Computed values

amorphous SiO2 with 4.1 OH/nm², reaction [C2H3O2]* + WCl5 → Cl* + [C2H3O2]WCl4 at a full inhibitor layer of acetic acid (bound by AcOH + OH* → C2H3O2* + H2O; 3.4 per nm²), surface cell area 1.45 nm², p = 10 Pa
functional: transition-state theory on HSE06-D3(BJ)//r2SCAN+rVV10
remark: not checked against measurements; one patch of a glass that a learned potential made; the slab has a lower form; with estimated vibrations
Arrhenius activation energy for desorption of the gaseous product at 400 °C: 0.85 eV
log10(k_des/s⁻¹) of the gaseous product at 400 °C: 11.7